## marcasite FeS2 in Pnnm, neutral H interstitial, 48-atom cell, Fe-rich
PET-OMat-S (machine-learned potential) results
formation energy: 1.4 eV

## trigonal Sn2S2SeTe in P3m1, neutral Se-site vacancy, supercell size: 24 atoms, reference: pure elements
DFT-LDA results
remark: doubtful: it includes the strain energy of another functional's geometry
formation energy: 1.4 eV

## monoclinic ScTaO4 in C2/c, neutral Sc-site vacancy, supercell size: 24 atoms, reference: pure elements
GGA-PBE results
formation energy: 13.6 eV

## monoclinic BaTiO3 in Pm, neutral Ba-site vacancy, supercell size: 30 atoms, reference: pure elements
RPBE results
remark: doubtful: it includes the strain energy of another functional's geometry
formation energy: 8.5 eV

## trigonal TaNbC2 in P3m1, neutral H in an interstitial position, supercell size: 36 atoms, reference: pure elements
GGA-PBEsol results
remark: doubtful: it includes the strain energy of another functional's geometry
formation energy: 0.7 eV

## monoclinic In5GaAs3Sb3 in Pm, neutral As-site vacancy (site 1 of 3), supercell size: 24 atoms, reference: pure elements
GGA-PBEsol results
formation energy: 2.0 eV

## D019 ZrNi3 in P63/mmc, neutral Ni-site vacancy, supercell size: 24 atoms, chemical potential limit: Ni-rich
DFT-LDA results
remark: doubtful: it includes the strain energy of another functional's geometry
formation energy: 2.0 eV

## trigonal In3AsSb2 in P3m1, neutral In-site vacancy (next to 3 As and 1 Sb), supercell size: 24 atoms, reference: pure elements
GGA-PBEsol results
formation energy: 2.8 eV

## ZrTiPd2Si4 in Pm, neutral Si vacancy (site 2 of 4), 32-atom cell, from the pure elements
PET-OMat-S (machine-learned potential) results
formation energy: 0.8 eV

## tetragonal SrCu2Sb2 in P4/nmm, neutral Sb-site vacancy (5-fold site), supercell size: 30 atoms, reference: pure elements
r2SCAN meta-GGA results
remark: doubtful: it includes the strain energy of another functional's geometry
formation energy: 2.7 eV

## triclinic Te11Se in P1, neutral Te-site vacancy (site 4 of 6), supercell size: 36 atoms, chemical potential limit: Te-rich
GGA-PBEsol results
formation energy: 1.0 eV

## Cd2SSe in P3m1, neutral Cd vacancy (next to 3 S and 1 Se), 32-atom cell, from the pure elements
MACE-MPA-0 (machine-learned potential) results
formation energy: 2.6 eV